Computed values

rev-vdW-DF2 gives the band of the Si-H stretch of SiH bonded to two Si and Sn (one mode per cell) at the reacting site after the step SiH4(g) → SiH3* + H* (at the two atoms of one dimer (bare Si and bare Sn)) on clean Si(001)-2×1 (2.4 nm² cell) (remark: the product may have lower forms) a harm. freq. of 2080 cm^-1.